DFT results

Task: estimate the PBEsol result for silicon incorporated on the gallium sublattice in β-GaAlO3 (x_Si = 25%).
Answer: lattice constant a 12.07 Å, lattice constant b 2.972 Å, lattice constant c 5.751 Å, mean distance from the doped site to its 4 nearest neighbours 1.666 Å and change in volume per atom 1.000 %